Computed values

We ran r2SCAN on Ca2Cu6P5 (I4/mmm, tetragonal) and found that its E_f is -0.55 eV per atom. When Be on B's site in Mg3BN3 (P63/mmc) (in the growth that favours it most) is calculated with r²SCAN with HSE06 band edges (remark: further charges may be stable), the formation energy for EF in the middle of the band gap is 1.29 eV.